## RuCp2 adsorbed on bare Mo(110), molecularly adsorbed at 0.89 per nm²
r²SCAN+rVV10 results
remark: partly dissociated, with a bond stretched by over 18%
shortest Ru-Mo bond length between adsorbate and surface: 2.43 Å
shortest C-Mo bond length between adsorbate and surface: 2.30 Å
shortest H-Mo bond length between adsorbate and surface: 2.12 Å
largest change in ruthenium-carbon bond length on adsorption: 1.470 Å
largest change in C-C bond length on adsorption: 0.076 Å
largest change in carbon-hydrogen bond length on adsorption: 0.046 Å